DFT results

Calculations on a free pair of neutral tellurium and xenon atoms (lowest electronic state found, spin-unrestricted) with scalar-relativistic CCSD(T) (remark: unlike r2SCAN's) yield a number of excess majority-spin electrons at a distance of 0.9 Å of 2.
With r²SCAN, we obtain for platinum in an interstitial position (Pt_{i}) in α-Al2O3 in No. 167 (in its lowest form at each charge) (remark: not checked against measurements) a (+2/+1) level relative to the valence band maximum of 2.95 eV, a ∂(ε(+2/+1) − E_VBM)/∂P of 3 meV/GPa and a pressure dependence of the (+2/+1) level depth below E_C, d(E_C − E_T)/dP of 47 meV/GPa.
With ωB97M-V//r²SCAN+rVV10, we obtain for the reaction [C4H12NSi]* + Ru(acac)2(CO)2 → [C4H12NSi]Ru(acac)2(CO)* + CO (Ru(acac)2(CO)2 = bis(acetylacetonato)dicarbonylruthenium) at a full inhibitor layer of bis(dimethylamino)dimethylsilane (bound by SiMe2(NMe2)2 + H* → SiC4H12N* + C2H7N; 0.7 per nm²) on amorphous SiO2 with a methylated surface, used as a model of SiOCH, having 2.8 Si-CH3 and 1.4 OH per square nanometer (1.45 nm² cell) (remark: not checked against measurements; one patch of a glass that a learned potential made; the slab may have a lower form) an E_TS relative to the separated reactants of 1.03 eV, an activation barrier relative to the adsorbed state of 1.92 eV, a ΔE_rxn (separated reactants → adsorbed products) of -0.25 eV and an energy of the separated products relative to the separated reactants of -0.10 eV.
With r²SCAN+rVV10, we obtain for CF2 adsorbed on bare Si0.5Ge0.5(100), with buckled dimers (p(2×2)) (coverage 0.82 per nm², intact) (remark: one random arrangement of the alloy) a shortest bond from adsorbate C to surface Ge of 2.08 Å, a shortest bond from adsorbate C to surface Si of 1.93 Å and a largest change in d(C–F) from the free to the adsorbed molecule of 0.046 Å.